Simulation summary

Formula	Symmetry	System	Method	Magnetic moment [μB per atom]
Fe6PtPd	Fm-3m, No. 225	+1.5% axial strain along [001] at fixed cross-section	WC	2.09
Co3Rh5	P4/mmm, No. 123	-	HSE06	1.50
MnSeO4 (manganese(II) selenate)	Cmcm, No. 63	(001)-plane biaxial strain: -0.75%	PBEsol	0.83
NiPtO3	R-3, No. 148	-	HSE06	0.00